{"formula": "CaLaMnSnO₆", "sg": "No. 1", "xc": "r²SCAN+U shifted to the HSE06 gap", "refractive index in the long-wavelength limit": 2.08, "optical dielectric constant": 4.31, "refractive index at 589 nm": 2.15, "birefringence in the long-wavelength limit": 0.079, "refractive-index anisotropy at 589 nm": 0.081, "direct absorption onset at α = 1 μm⁻¹ [eV]": 2.83}
{"formula": "LiY2TaO6", "sg": "R3", "xc": "r²SCAN", "mean Bader atomic volume of lithium [Å^3]": 3.5, "mean Bader atomic volume of yttrium [Å^3]": 12.8, "mean Bader atomic volume of tantalum [Å^3]": 9.1, "mean Bader atomic volume of oxygen [Å^3]": 15.1}
{"formula": "Ti2WRh9", "sg": "P4/mmm", "xc": "r²SCAN", "plasma energy [eV]": 5.35, "root mean square (RMS) electron velocity on the Fermi surface [×10⁵ m/s]": 5.33, "resistivity–mean free path product (ρλ) [×10⁻¹⁶ Ω m²]": 9.65, "smallest intraband plasma frequency [eV]": 5.07, "ħω_p (max) [eV]": 5.48, "ρ_0λ along the best axis [×10⁻¹⁶ Ω m²]": 8.97}
{"formula": "Pd₅Cu₂Au₅", "sg": "No. 12", "xc": "r²SCAN", "avg. Im ε_inter for λ from 800 to 2500 nm": 29}